| crystal | space group | method | photon energy at which the direct absorption coefficient reaches 10 μm⁻¹ [eV] |
|---|---|---|---|
| La3Al2TiO9 | C2/m | r2SCAN+U shifted to the HSE06 gap | 5.35 |